Simulation summary

r²SCAN run on Hf₅MnSb₂ (110) surface (I4/mcm) finished: E_surf = 1.32 J m-2
r²SCAN+U run on Fe₁₂V₅O₂₆(PO₄) (C2) finished: site magnetic moment (max.) = 3.95 Bohr magnetons, μ_0M_s = 0.00 T, energetic preference for ferromagnetism over the lowest-lying alternative ordering = -70.6 meV per magnetic atom
r²SCAN run on Zr₄CoPd₄Sn₄ (P4̄3m) finished: G = 58 GPa, elastic modulus = 151 GPa
optB86b-vdW run on TiGeSb₂S₆ (P6₃22), non-spin-polarized finished: average volume per atom = 23.6 Å³ per atom